Computed values

formula  space group  system  theory  remark  result
gas-phase dissociative electron attachment e⁻ + GeCl4(NHMe2) → GeCl4⁻ + HNMe2  -  -  r2SCAN-D4//ωB97X-D3(BJ)  not checked against measurements  thermochemical threshold Eth(0 K) -1.72 eV
amorphous SiO₂ with 4.1 OH/nm²  -  reaction O-H* + Zr(NMe2)4 → O-Zr(NMe2)3* + HNMe2 (Zr(NMe2)4 = tetrakis(dimethylamido)zirconium) at a full inhibitor layer of acetic acid (bound by AcOH + OH* → C2H3O2* + H2O; 3.4 per nm²), cell footprint 1.45 nm², gas pressure set to 10 Pa  transition-state theory on r2SCAN+rVV10  not checked against measurements; from a constrained structure, not a true saddle; one patch of a glass that a learned potential made; the slab has a lower form; with estimated vibrations  log10 of the prefactor of the reaction from the adsorbed state in s⁻¹ at 250 °C 13.1; log10 of the forward rate constant from the adsorbed state (s⁻¹) at 250 °C 3.0
amorphous MoO3 with 4.1 OH per nm² (a model of molybdenum's native oxide)  -  acetylacetone (enol) adsorbed, 1.46 nm² cell  transition-state theory on rev-vdW-DF2//r2SCAN+rVV10  not checked against measurements; a structure isn't fully relaxed; one patch of a glass that a learned potential made  activation energy for molecular desorption from the Arrhenius equation at 250 °C 0.73 eV; lg(k_des/s⁻¹), molecular desorption, T = 150 °C 9.8; lg(k_des/s⁻¹), molecular desorption, T = 250 °C 11.5; lg(k_des/s⁻¹), molecular desorption, T = 350 °C 12.6
formation of the OsF⁺/O⁻ ion pair in electron collisions with free OsOF molecules  -  -  B2GP-PLYP-D3(BJ)//ωB97X-D3(BJ)  not checked against measurements  thermochemical threshold Eth(0 K) 13.74 eV
monoclinic Ga₂O₃  -  As-on-O substitution, O site in a shell of 3 Ga, mean radius 1.91 Å, charge states +1 and 0 with net moments of 0 μB and 1 μB respectively, the +1 state being metastable  r2SCAN  one charge is never the lowest (negative U); this method missed its lab check  trap level Et − Ev (+/0) 1.91 eV; trap depth Ec − Et (+/0) 1.11 eV
cleavage of the Si–N bond of the silicon nitride cluster model SiF₃-NHSiH₃ by HF in aqueous solution  -  3 added explicit waters, c(etchant) = 1 mol/L, along the associative path  LC-ωPBE-D3(BJ)/SMD//B3LYP-D4  this method missed its lab check  relative free energy ΔG of the adduct INT3 at 25 °C with the separated reactants as reference -49.0 kJ mol⁻¹; Gibbs free energy of TS4 (Si–N cleavage and H transfer) relative to the separated reactants at 25 °C -1.7 kJ mol⁻¹; Gibbs energy ΔG of the post-reactive complex relative to the reactants at infinite separation (25 °C) -61.6 kJ mol⁻¹
a-Si:H with 10 at.% H (H₁₂Si₁₀₈ model)  -  reaction Si-H + H2 → Si-H + H2 of one molecule with one Si-H bond, for a typical Si–H bond of 1.5 Å, d(Si–H) = 1.50 Å and d(Si–Si) = 2.33, 2.35, 2.48 Å at the attacked Si, departing H coordinated to 1 Si  PBE0-D3(BJ) on r2SCAN+rVV10 geometries  not checked against measurements; a learned potential made the glass; some cells of the glass have a lower form  energy of the pre-reaction complex relative to the gas-phase molecule and the bare glass 0.04 eV
N on O's site in amorphous In-Ga-Zn oxide (In:Ga:Zn = 2:2:1)  -  charge +1, as N bonded to an O, with O bonded to Ga at 1.95 Å, In at 2.12 Å, and N bonded to Ga at 1.87 Å, Zn at 2.01 Å, Ga at 2.02 Å  r2SCAN  a learned potential made the glass  d_O-N 1.541 angstrom; highest harmonic wavenumber of the defect with the host atoms frozen 815 1/cm; net atomic charge of that O from Bader analysis -0.89 e; net atomic charge of that N from Bader analysis -0.95 e
amorphous Ga-Zn oxide (Ga:Zn = 2:1)  -  Zn atom (neighbours O at 1.98, 1.98, 2.06 and 2.15 Å; nearest metal Ga at 2.82 Å; 2.01 Å from the defect) at an O vacancy (charge +1; the missing O was bonded to 2 Ga and 1 Zn; nearest metals Ga at 1.6 Å, Zn at 2.0 Å, Ga at 2.5 Å, Zn at 2.9 Å and Ga at 3.1 Å)  r2SCAN  a learned potential made the glass; this form is never the stable one in HSE06  site-projected s spin magnetisation (PAW sphere) 0.009 electrons; p-orbital spin population in the atom's PAW sphere 0.008 electrons; d component of the site-projected spin magnetisation (PAW sphere) 0.012 electrons
ZrO₂ in the tetragonal P42/nmc phase with 6.25% indium and 6.25% niobium substitution on the cation sublattice  -  zero stress, one Zr₂₈In₂Nb₂O₆₄ special quasirandom structure (SQS)  PBEsol  not checked against measurements  pseudocubic short-axis length 5.068 angstrom; intermediate pseudocubic lattice parameter 5.072 angstrom; long-axis lattice parameter of the pseudocubic cell 5.206 angstrom
bulk non-polar orthorhombic (Pbcn) Hf0.5Zr0.5O2  -  -  LDA on r2SCAN+rVV10 geometries  not checked against measurements  energy difference E − Em (m: bulk monoclinic P21/c phase) 194.3 meV per cation
5-layer stack of WS2 in AbA BcB CbC AcA CaC stacking  -  sites labeled bottom to top, uppercase for anions and lowercase for cations  r2SCAN+rVV10  not checked against measurements  conduction-band minimum (CBM) located 0.53 of the way from Γ to K, measured from the upper-surface vacuum level -4.051 eV; contribution of layer 1 from the bottom to the conduction band minimum 6 %; contribution of layer 2 from the bottom to the conduction band minimum 16 %; contribution of layer 3 from the bottom to the conduction band minimum 26 %; contribution of layer 4 from the bottom to the conduction band minimum 35 %; contribution of layer 5 from the bottom to the conduction band minimum 17 %
amorphous SiOₓ with x = 1.75 (modelled as Si40O70)  -  reaction Si-O + HF → Si-F + H-O of one molecule with one Si-O bond, at one 1.62 Å bond picked as typical, with the attacked Si bonded to 4 O, and the leaving O to 2 Si at an angle of 135° to the bond  r2SCAN+rVV10  barely checked against measurements; the glass is a bond-switching model; probably about 0.2 eV too low, to judge by coupled cluster on molecules; the attacked bond doesn't fully break; a higher saddle may lie on the way  transition-state energy relative to the gas-phase molecule and pristine glass 0.98 eV; ETS − E(lowest state of the molecule beside the bond) 1.48 eV
an O vacancy with added N near the interface of amorphous Al2O3 on amorphous In3GaZn2O8  -  0.6 Å into the amorphous In3GaZn2O8 from interface 2  HSE06  one site in one model  total spin magnetic moment (q = +2) 1 Bohr magnetons; shortest bond distance from the N atom, to a neighbouring O, charge state +2 1.336 angstrom; partial charge of the nitrogen atom from intrinsic atomic orbitals, charge state +2 -0.34 e; largest Hirshfeld atomic magnetic moment, on N, in charge state +2 0.61 Bohr magnetons
the (30-31)[1-210] symmetric tilt grain boundary in AlB2-type TiB2  -  -  LAK + Landauer transport  the same calculation in r2SCAN missed its lab check on pure metals' clean boundaries  RA product 3.80 fΩ m²; mean probability of electron backscattering at the interface 57.6 %; ballistic Landauer conductance per unit area 0.1516 ×10¹⁵ S/m²
clean Si(111)-2×2 with adatoms  -  reaction NH3(g) → NH2* + H* (dissociative adsorption; NH2 goes to the Si adatom and H to the Si rest atom) at an adatom and the nearest rest atom (bare Si and bare Si), lateral cell size 1.54 nm²  r2SCAN+rVV10  this method missed its lab check on barriers; a spin crossing wasn't calculated; the surface has already gained unpaired spins  ΔE‡ relative to the adsorbed reactants 0.66 eV
N_O in amorphous In-Ga-Zn-O (In:Ga:Zn = 1:4:1)  -  O site, first coordination shell in the undefected structure: 3 Ga at 1.80, 1.81, 2.03 Å  HISS  a learned potential made the glass; not checked against measurements, and a related check on crystals missed; a single hole may be bound too weakly; one site in one model; includes a lasting rearrangement of the glass  trap depth Ec − Et (+/0) 1.02 eV; trap level Et − Ev (+/0) 2.73 eV
Al,Ce-codoped t-Hf₀.₅Zr₀.₅O₂ (P42/nmc) with 6.25% Al and 3.12% Ce on the cation sublattice and 1.56% of O sites vacant for charge compensation  -  zero stress, one Zr₁₅Hf₁₄Al₂CeO₆₃ special quasirandom structure (SQS)  LDA  not checked against measurements; the tetragonal cell is distorted, and is tetragonal only on average; the cell is held, and may deform if free  direction-averaged optical permittivity 5.30
the reaction MoH2* → MoH* + H* on Mo/N-terminated β-Mo2N(001)  -  -  RPBE//rev-vdW-DF2  -  forward barrier Ea,fwd, referenced to the adsorbed reactant 0.75 eV
solid Ga(C3H9OP)Cl3 (C3H9OP has SMILES CP(C)(C)=O)  -  molecular crystal, space group Cc, 2 formula units per primitive cell  r2SCAN-D4//rev-vdW-DF2  the same calculation in rev-vdW-DF2 missed its lab check on differences between like compounds; melting and decomposition are ignored; this method overstates metal-organics' vapor pressures, on average over tenfold  log₁₀[p_vap(25 °C)/Pa] -4.4; log₁₀[p_vap(125 °C)/Pa] 0.7; log₁₀[p_vap(175 °C)/Pa] 2.3; log₁₀[p_vap(225 °C)/Pa] 3.6; temperature for a sublimation pressure of 1 Torr 441 K
Ta(NMe2)5 adsorbed on fluorinated monoclinic HfO2(001), with 7.6 bridging F per nm²  -  undissociated, 0.95 molecules/nm²  r2SCAN+rVV10  one of several forms of this termination; the surface is metastable, as it has a lower form  deformation energy of the surface 1.02 eV; ΔE_def of the adsorbate 1.86 eV; adsorbate-surface interaction energy relative to the deformed fragments -4.17 eV; nonlocal dispersion contribution to the adsorption energy -1.13 eV
H₃PO₄-promoted aqueous-phase hydrolysis of the Si-N linkage in the Si(CH₃)(OH)₂-NHSiH₃ cluster representing SiCN  -  3 added explicit waters, c(etchant) = 1 mol/L, along the associative path  ωB97M-V/SMD//B3LYP-D4  this method missed its lab check; ωB97M-V's Si-N barriers are far below those from measured etch rates  effective activation Gibbs energy at 25 °C (maximum rise above the lowest preceding minimum, reactants included) 44.4 kJ mol⁻¹; log10 of the Eyring rate constant per bond (s⁻¹) at 25 °C and 1 M etchant 5.0; per-bond log_10(k_TST/L mol⁻¹ s⁻¹) at 25 °C in the dilute limit 5.0
gaseous WF3  -  name: tungsten trifluoride  B2GP-PLYP-D3(BJ)//ωB97X-D3(BJ)  not checked against measurements; includes a large, rough spin-orbit shift; a ground state's spin is unsure  adiabatic ionization potential 8.43 eV
gas-phase reaction Zn(OMe)2 + H2O → Zn(OH)(OMe) + MeOH  -  -  PBE0-D3(BJ)  -  size of the imaginary frequency along the reaction coordinate at the transition state 866 1/cm; r‡(O···H), breaking 1.197 angstrom; r‡(Zn···O), breaking 1.953 angstrom; forming O-H bond length in the transition state 1.226 angstrom; forming Zn-O bond length in the transition state 1.972 angstrom
gaseous Ti(NMe2)(OH)  -  name: (dimethylamido)(hydroxo)titanium  CCSD(T)//ωB97X-D3(BJ)  not checked against measurements  IE_v 6.30 eV; adiabatic ionization potential 6.14 eV
CH₃NC(CH₃)NC on Cu(111)  -  -  rev-vdW-DF2  this method missed its lab check  formation energy relative to CH₄(g), NH₃(g) and H₂(g) 5.67 eV
bare amorphous InGaZnO4  -  etch step *In + *OH + HBr(g) → *In-Br + H2O(g) (HBr turning OH into H2O, with its Br going to In; once the site has reacted with 1 HBr), 1.16 nm² cell  rev-vdW-DF2//r2SCAN+rVV10  not checked against measurements; one patch of a glass that a learned potential made; the reference surface relaxed to a lower form  reactant adsorption energy before reaction (negative means binding) -0.61 eV
4H-SiC  P63mc  vacancy of C next to interstitial H, 4H polytype, charge 0, spin 1/2, on the quasi-cubic site of C, about Cs symmetry, nucleus: Si with 1 H at 1.75 Å and 3 C at 1.87 to 1.90 Å, with the most spin  HSE06  the isotropic part lacks core polarization  smallest-magnitude principal value of the ²⁹Si hyperfine tensor -322 MHz; median-magnitude eigenvalue of A(²⁹Si) -324 MHz; largest-magnitude principal component of A(²⁹Si) -458 MHz
bare Ru(0001)  -  (1,3-cyclohexadiene)(p-cymene)ruthenium adsorbed on a full inhibitor layer of acetylacetone (enol) (bound by Hacac → C5H7O2* + ½ H2; 2.5 per nm²), 1.57 nm² cell  r2SCAN+rVV10  -  minimum H(molecule)–O(inhibitor) distance 2.19 angstrom; z(Ru, precursor) − z(top heavy atom, undisturbed layer) 0.1 angstrom; Bader net charge of the adsorbate 0.01 e
zinc-blende AlAs  -  Ag-on-Al substitution  HSE06  may be too deep; less sure for a partly filled d or f shell  trap level Et − Ev (0/-) 0.76 eV; trap depth Ec − Et (0/-) 1.33 eV; trap level Et − Ev (-/2-) 1.10 eV; trap depth Ec − Et (-/2-) 0.98 eV
SiI₃N(CH₃)₂(ads) on Si-terminated MoSi₂(112), tetragonal phase  -  -  r2SCAN+rVV10//rev-vdW-DF2  the same calculation in rev-vdW-DF2 missed its lab check  chemisorption or physisorption energy (negative if bound) -1.21 eV; formation energy with respect to gaseous CH₄, NH₃, SiH₄, HI and H₂ -1.74 eV
GaMe2(OiPr) adsorbed on hydroxylated α-Al2O3(0001), with 15.3 bridging OH per nm²  -  undissociated, 0.73 molecules/nm²  HSE06-D3//r2SCAN+rVV10  not checked against measurements; counts from the monomer, though the vapour can be largely dimers  E_slab+ads − E_slab − E_ads,free -1.91 eV